DFT results

orthorhombic MnFeGe (Pnma) / DFT-r2SCAN / elastic stiffness C44: 88.2 GPa / elastic stiffness C55: 41.0 GPa / elastic stiffness C66: 85.9 GPa
Na4Li2SnO5 (I4mm) / DFT-r2SCAN / average Bader volume of Na: 7.9 Å^3 / average Bader volume of Li: 3.2 Å^3 / average Bader volume of Sn: 12.0 Å^3 / average Bader volume of O: 17.5 Å^3
monoclinic Mg₁₇CuAl₁₁ (Cm) / DFT-r2SCAN / mean Bader charge on magnesium atoms: 1.38 e / mean Bader charge on copper atoms: -2.55 e / mean Bader charge on aluminum atoms: -1.90 e
orthorhombic Ta₃Br₇ (Cmce) / r2SCAN+rVV10 / Pugh's ductility index (B/G): 1.28 / longitudinal sound velocity vL: 2.54 km/s / shear wave velocity: 1.57 km/s / average speed of sound: 1.73 km/s / characteristic Debye temperature Θ: 172 K / minimum phonon thermal conductivity: 0.35 W m⁻¹ K⁻¹
tetragonal Pd₅AgAs (P4/mmm) / DFT-r2SCAN / volume-specific absorption cross-section σ_abs/V of a small sphere in H₂O (400–700 nm): 17 μm²/μm³ / volume-specific absorption cross-section σ_abs/V of a small sphere in H₂O (700–1350 nm): 5.3 μm²/μm³
monoclinic ZrSnS₃ (P2₁/m) / r2SCAN+rVV10 / shortest Zr–S bond length: 2.52 Å / shortest Sn–S bond length: 2.60 Å
orthorhombic RaMgF₄ (Cmc2₁) / DFT-r2SCAN / electron density-of-states effective mass: 0.43 m0 / 300 K effective density of conduction-band states NC: 7.2e+18 cm⁻³ / splitting between the lowest and second-lowest conduction bands: 1.75 eV / hole effective mass mp*: 5.8 m0 / effective hole mass for density of states calculations: 6.4 m0 / VB effective density of states at 300 K: 4.1e+20 cm⁻³
HfTa5C4 (C2/m) / DFT-r2SCAN / Drude plasma frequency: 3.16 eV / root-mean-square Fermi velocity: 4.31 ×10⁵ m/s / product of resistivity and mean free path: 23.0 ×10⁻¹⁶ Ω m² / smallest intraband plasma frequency: 2.23 eV / Drude plasma energy (maximum over directions): 3.73 eV / best-axis ρλ: 16.8 ×10⁻¹⁶ Ω m²
tetragonal ScMgZrZn (P4mm) / DFT-r2SCAN / E_f: -0.16 eV/atom
tetragonal Pd₅AlSn (P4/mmm) / DFT-r2SCAN / principal component of the electric field gradient at the aluminum site: -0.57 ×10²¹ V/m² / Al-site field-gradient asymmetry parameter: 0.00 / magnitude of CQ(Al): 2.02 MHz / highest pure quadrupole resonance frequency of aluminum: 0.605 MHz / principal component of the electric field gradient at the tin site: -8.98 ×10²¹ V/m² / Sn-site field-gradient asymmetry parameter: 0.00
cubic V₆InGe (Pm3̄) / DFT-r2SCAN / real part ε1 of the complex permittivity for 633 nm light: 7.9 / absorptive part ε2 of the complex permittivity for 633 nm light: 27
Na4Al3Si3O12Br (P-43n) / DFT-r2SCAN / mean Bader charge on sodium atoms: 0.89 e / mean Bader charge on aluminum atoms: 2.58 e / mean Bader charge on silicon atoms: 3.34 e / mean Bader charge on oxygen atoms: -1.70 e / mean Bader charge on bromine atoms: -0.86 e
tetragonal LiScVF₆ (P4₂nm) / r2SCAN+U / average Bader volume of Li: 3.0 Å^3 / average Bader volume of Sc: 8.2 Å^3 / average Bader volume of V: 10.4 Å^3 / average Bader volume of F: 14.2 Å^3
orthorhombic Y₃Co₄Ge₄ (Immm) / DFT-r2SCAN / E_f: -0.55 eV/atom
hexagonal Zr₃PdPt₂Zn₃ (P6̄2m) / DFT-r2SCAN / real part ε1 of the complex permittivity for 633 nm light: 2.8 / absorptive part ε2 of the complex permittivity for 633 nm light: 26
tetragonal Fe₃Ni₁₂Ga (P4/mmm) / DFT-r2SCAN / elastic stiffness C11: 294 GPa / elastic stiffness C12: 166 GPa / elastic stiffness C13: 166 GPa / elastic stiffness C33: 290 GPa / elastic stiffness C44: 143 GPa / elastic stiffness C66: 146 GPa
orthorhombic Ba₆Ag₂Zn (Fmmm) / r2SCAN+rVV10 / imaginary part of the interband dielectric function at 3 eV: 5.1 / imaginary part of the interband dielectric function at 5 eV: 3.3
monoclinic PrCo₂Ga (P2/m) / DFT-r2SCAN (remark: 4f moments left out) / slope of ln(magnetic moment) vs. ln(volume): 1.22 / bulk modulus of elasticity: 82.3 GPa
hexagonal Ni₄Sb₃As (P6̄m2), 121Sb Mössbauer spectrum / DFT-r2SCAN / average isomer shift relative to InSb: 0.56 mm/s
TlHgSbTe3 (Cmc21) / r2SCAN+rVV10 / mean atomic volume: 32.1 Å3/atom
hexagonal IrZn₁₅ (P6̄m2) / DFT-r2SCAN / D(EF): 0.21 per eV per atom
LaMgPt2Ge2 (P-3m1) / DFT-r2SCAN / 4s orbital population per Ge atom (occupied states): 1.5 / mean energy of the filled germanium 4s states measured from the Fermi level: -9.10 eV / 4p orbital population per Ge atom (occupied states): 3.1 / mean energy of the filled germanium 4p states measured from the Fermi level: -3.39 eV
monoclinic Ba₄RhSe (C2/m) / r2SCAN+rVV10 / elastic stiffness C44: 10.3 GPa / elastic stiffness C55: 5.3 GPa / elastic stiffness C66: 2.8 GPa / elastic stiffness C15: -0.2 GPa / elastic stiffness C25: 0.4 GPa / elastic stiffness C35: -4.6 GPa
hexagonal LaAl₅ (P6/mmm) / DFT-r2SCAN / imaginary part of the interband dielectric function at 0.5 eV: 81 / imaginary part of the interband dielectric function at 0.75 eV: 70 / imaginary part of the interband dielectric function at 1 eV: 70 / imaginary part of the interband dielectric function at 1.25 eV: 51 / imaginary part of the interband dielectric function at 1.5 eV: 39 / imaginary part of the interband dielectric function at 2 eV: 26